Calculated properties

r2SCAN+rVV10 predicts that a surface Si atom (bonded to 3 Si, and to Cl of the adsorbate; 0.3 Å below the adsorbate-free surface's top heavy atom) beside reacted SiH2Cl2 (split into ClH2Si (on Si) and Cl (on Si)) on bare Si(100), with buckled dimers (p(2×2)) (coverage 0.85 per nm²) (remark: other products may be lower) has a shortest bond length Si-Si of 2.36 Å, a longest bond length Si-Si of 2.41 Å and a bond length Si-Cl (to the adsorbate) of 2.08 Å.